Simulation summary

beryllium chloride (BeCl2) (space group P-3m1), atomically thin sheet, 3-layer
functional: rSCAN
electron affinity (EA): 1.58 eV

ordered Ga0.4Al0.6As0.2Sb0.8(11-20) (space group R3m), thickness t = 8.6 Å
functional: PBEsol+D3
electron affinity (EA): 4.02 eV

CaCd2P2 (space group P-3m1), (11-20) surface, 4.3 Å film
functional: r2SCAN
electron affinity (EA): 3.35 eV

AgCu3O2, (0001)-oriented slab, ~12 Å thick, indexed on the ordered crystal's axes
functional: HSEsol
electron affinity (EA): 4.30 eV

BiSbS3 (space group C2/m), atomically thin sheet, 2-layer
functional: HSE06@PBE
electron affinity (EA): 4.73 eV

Si3Ge2C3(110) (space group Fmm2), thickness t = 9.5 Å
functional: HSE06@PBE
electron affinity (EA): 4.56 eV

silver diphosphide (AgP2) (space group P21/c), (001) facet, thickness t = 10.7 Å
functional: PBEsol
electron affinity (EA): 5.12 eV

α-cadmium diphosphide(010), thickness t = 8.2 Å
functional: PBE
electron affinity (EA): 4.14 eV

silver(I) fluorosulfate (AgSO3F) (space group C2/m), atomically thin sheet, 1L nanosheet
functional: LDA
electron affinity (EA): 4.93 eV

SnO, sheet
functional: LDA
electron affinity (EA): 3.26 eV

Sb2SSeTe, atomically thin sheet
functional: HSE06
remark: doubtful
electron affinity (EA): 4.79 eV

BAlNP(11-20) (space group R3m), thickness t = 9.5 Å
functional: HSE06@PBE
electron affinity (EA): 3.66 eV

ordered GeS0.5Te0.5(010) (space group Cm), thickness t = 4.0 Å
functional: PBE
electron affinity (EA): 3.95 eV

SrTe, (110) film, about 9 Å thick
functional: PBEsol
electron affinity (EA): 2.61 eV

iron sulfarsenide (FeAsS) (space group P21/c), (010) facet, thickness t = 5.6 Å
functional: PBE
remark: doubtful
electron affinity (EA): 4.66 eV

ordered Mg0.5Cd0.5I1.5Cl0.5, atomically thin sheet
functional: PBEsol
electron affinity (EA): 4.05 eV